amorphous Al2O3 covered by largely disordered Lu, with 7 interfacial O atoms per nm² by DFT (r2SCAN) (remark: a learned potential made the glass; this method failed its lab check) -> eWF 3.167 eV
amorphous ZrO2 covered by largely disordered LuV, with 4.5 interfacial O atoms per nm² by DFT (r2SCAN) (remark: a learned potential made the glass; this method failed its lab check) -> eWF 3.392 eV
amorphous HfSiO4 covered by crystalline MoTaN2, with 2 interfacial O atoms per nm² by DFT (r2SCAN) (remark: a learned potential made the glass; this method failed its lab check) -> eWF 4.432 eV
amorphous ZrO2 covered by crystalline Mo3Tl, with 2 interfacial O atoms per nm² by DFT (r2SCAN) (remark: a learned potential made the glass; this method failed its lab check) -> eWF 4.055 eV
amorphous Al2O3 covered by crystalline Ti3YN4, with 4.5 interfacial O atoms per nm² by DFT (r2SCAN) (remark: a learned potential made the glass; this method failed its lab check) -> eWF 5.024 eV
amorphous SiO2 covered by CoPt by DFT (r2SCAN) (remark: a learned potential made the glass) -> eWF 4.824 eV, work function of the separated electrode 4.994 eV, unrelaxed W_sep 0.586 J/m2
crystalline AgW on amorphous Al2O3 with 2 O/nm² between them by DFT (r2SCAN) (remark: a learned potential made the glass; this method failed its lab check) -> eWF 4.300 eV
amorphous HfO2 covered by largely disordered AlHf, with 7 interfacial O atoms per nm² by DFT (r2SCAN) (remark: a learned potential made the glass; this method failed its lab check) -> eWF 3.587 eV